Compound  Space group  Case  Functional  Remark  Result  experimental value
Pd6 Sn9 Zr5  P222<sub>1</sub>  -  r2SCAN  -  mass per unit volume 8.15 g/cm3; cohesive energy (E<sub>coh</sub>) 4.79 eV per atom; density of states at the Fermi energy 0.101 per eV per atom  -
Fe1 Mn2 Rh4 Sn1  Pmmn  -  r2SCAN  -  E<sub>f</sub> -0.47 eV per atom  -
Al2 Ge1 S4  P31m  -  HSE06+D3  -  E<sub>f</sub> -0.86 eV per atom  -
Mo1 O4 Sn1  I4<sub>1</sub>md  -  SCAN  -  mass per unit volume 6.57 g/cm3; density of states at the Fermi energy 0.11 per eV per atom  -
Na8 Te12 Th3 Zr1  C2  -  r2SCAN  -  modulus of elasticity in shear 16 GPa; Young's modulus (Y) 40 GPa  -
Ir2 Se1 Y2  I4/mmm  -  r2SCAN  -  net magnetization 0.00 μB/atom  -
Sc4TeS2  Cmcm  -  r2SCAN  -  bulk modulus 89 GPa  -
K6 O12 Si4 Sr1  C2/m  -  PBEsol  -  mass per unit volume 2.78 g/cm3; formation energy ΔE<sub>cp</sub> relative to the most competing phases 41 meV/atom  -
K3 Sn1 Te3  C2/m  -  r2SCAN+rVV10  -  mass per unit volume 3.70 g/cm3; formation energy ΔE<sub>cp</sub> relative to the most competing phases 6 meV/atom; cohesive energy (E<sub>coh</sub>) 2.94 eV per atom  K3 Sn1 Te3 (monoclinic): density = 3.66 g/cm³ (X-ray density)
Ni1 O3 Sr1  Pnma  -  r2SCAN+rVV10  -  net magnetization 0.00 μB/atom  -
Cl48 Gd1 Pb7 Th8  P-3  -  r2SCAN+rVV10  the magnetic order is undecided  maximum atomic magnetic moment μ<sub>max</sub> 6.69 μ_B; volume magnetization μ<sub>0M</sub> 0.04 T; spin polarization ratio at the Fermi energy (absolute value) 30 %; lowest energy among non-FM spin configurations, referenced to FM 3 meV per magnetic atom  -
Mg2 O3 Zn1  Immm  -  r2SCAN+U, scaled to measurement  -  photoluminescence (PL) emission energy of divalent manganese from r2SCAN with a Hubbard U correction 1.71 eV  -
Cu1 H1 Rh3  P-3m1  (0001) face  RPBE  -  DFT (RPBE) adsorption energy for C* 1.58 eV  -
Mg1 Pd1 Te1  F-43m  (210) face  r2SCAN  -  surface energy σ 0.70 J/m²  -
Po1 S6 Se5 W6  C2/m  (001) face  r2SCAN+D4  -  surface energy σ 0.16 J/m²  -
N6 Ti1 W3  P6<sub>3</sub>/mcm  -  r2SCAN  -  volume per atom 11.1 Å³/atom  -